Simulation summary

According to r2SCAN+rVV10, the band of the O-H stretch of hydrogen-bonded OH bonded to Hf (one mode per cell) on HfO2 (amorphous, surface OH: 6.7 nm⁻²) (1.2 nm² cell) (remark: such values missed their lab check in r2SCAN+rVV10; one small patch, and a learned potential made the glass; rough for a hydrogen-bonded group) has a ν_anh (Morse estimate) of 3440 cm⁻¹.

According to r2SCAN, a Ga atom (bonded to 4 O; 2.96 Å from the defect) at interstitial H (charge +1; as a hydroxyl; nearest metals Ga at 2.5 Å, In at 2.7 Å, Ga at 2.8 Å, Zn at 2.8 Å and In at 2.9 Å) in amorphous In-Ga-Zn oxide (In:Ga:Zn = 2:2:1) (remark: not checked against measurements; a learned potential made the glass; without the cell's charged background, about 0.2 eV higher per unit of positive charge; with the core hole its sign may differ) has an initial-state Ga 1s core-level shift (CLS) from the mean Ga binding energy in the defect-free film of -0.16 eV and a Ga 1s binding energy shift without final-state effects, relative to the same atom in the absence of the defect of 0.19 eV.

According to HSE06 (partly with r2SCAN force constants) + T-matrix and Boltzmann transport, Be on Al's site in AlSb (space group F-43m) (charge -1, no free-carrier scattering, 1e20 defects/cm³) (remark: the same calculation in r2SCAN missed its lab check on dopants that give free carriers; the defect's scattering is probably a little low) has a suppression of the phonon thermal conductivity at 300 K of 28 % and a defect-induced thermal resistivity at 300 K of 5.6 m K/kW.

At the ωB97X-D3(BJ) level, the product complex of the gas-phase protolysis Ru(C2H5)Cp(CO)2 + CH3OH → Ru(C2H5)(CH3O)(CO)2 + CpH (singlet) shows a H–C distance (bond formed in the reaction) of 1.10 Å and a Mayer bond order of the new H–C bond made by the reaction of 0.90.

According to LC-ωPBE-D3(BJ)/SMD//B3LYP-D4, the breaking of the Si-Si dimer bond of SiH-Si by OH⁻ in aqueous solution (silicon modeled as a nine-atom Si(100) cage, terminated with H) (3 further explicit waters, etchant at 1 mol/L, associative path) (remark: this method missed its lab check) has a ΔG of the reactant complex vs. separated reactants (25 °C) of 31.8 kJ mol⁻¹, an activation free energy from the separated reactants to the first transition state (Si–O bond formation) at 25 °C of 56.5 kJ mol⁻¹, a Gibbs free energy of the first intermediate (adduct) relative to the separated reactants at 25 °C of 46.4 kJ mol⁻¹, a Gibbs free energy of TS2 (Si–Si bond cleavage) relative to the separated reactants at 25 °C of 62.4 kJ mol⁻¹, a ΔG(IM2) relative to isolated reactants (bond cleaved, new group on central atom, T = 25 °C) of 28.2 kJ mol⁻¹ and a free energy of the H-transfer transition state TS3 relative to the isolated reactants at 25 °C of 33.6 kJ mol⁻¹.

According to transition-state theory with Eckart tunneling on r2SCAN-D4//ωB97X-D3(BJ), the gas-phase silylation TiCpCl3 + Si2H6 → Ti(SiH3)CpCl2 + SiH3Cl (remark: not checked against measurements) has a log10 k_HPL at 100 °C (k in cm³/molecule/s) of -43.9, a log10 k_HPL at 200 °C (k in cm³/molecule/s) of -38.0, a log10 k_HPL at 300 °C (k in cm³/molecule/s) of -34.1 and a log10 k_HPL at 400 °C (k in cm³/molecule/s) of -31.3.

According to ωB97M-V/C-PCM//B3LYP-D4, the aqueous cleavage of the Hf-N bond of Hf(OH)3-NHHf(OH)3 (a cluster model of the oxidised surface of a nitride of Hf) by H2O2 (keeping its O-O bond) (3 further explicit waters, etchant at 1 mol/L, a path on which the metal first binds the new group) (remark: this method missed its lab check; no saddle was found, so a constrained structure stands in for it; includes the metal's uptake of water; the metal may hold too few waters; forms with a further bridge, which can be much lower, were left out) has a TS3 free energy vs. free reactants (Hf-N bond rupture, 25 °C) of -127.3 kJ mol⁻¹.

According to detailed balance with unit sticking on r2SCAN+rVV10//rev-vdW-DF2, CH3F adspecies on the Si termination of tetragonal WSi2(112) (remark: the same calculation in rev-vdW-DF2 missed its lab check on binding energies) has a base-10 logarithm of the desorption rate constant in s⁻¹ at 200 °C of 12.0, a base-10 logarithm of the desorption rate constant in s⁻¹ at 300 °C of 12.2 and a base-10 logarithm of the desorption rate constant in s⁻¹ at 400 °C of 12.3.